## bismuth magnesium sulfide (Bi$_2$MgS$_4$) in #8
r²SCAN+rVV10 results
magnetic moment: 0.0 μB per atom

## CuAlGe in R-3m
r2SCAN results
magnetic moment: 0.0 μB per atom

## 1T-TiSe2 in P-3m1
r²SCAN+D4 results
magnetic moment: 0.0 μB per atom

## LaYTe3 in Pnma
r²SCAN+rVV10 results
magnetic moment: 0.0 μB per atom

## chalcopyrite AlCuS$_2$
r²SCAN+rVV10 results
magnetic moment: 0.0 μB per atom

## As$_2$HRb$_2$Ti$_2$ in #139
r²SCAN+rVV10 results
magnetic moment: 0.0 μB per atom

## CsCl-type CuPd
r2SCAN results
magnetic moment: 0.0 μB per atom

## NdPt2Sn in P63/mmc
LDA results
remark: 4f moments left out
magnetic moment: 0.0 μB per atom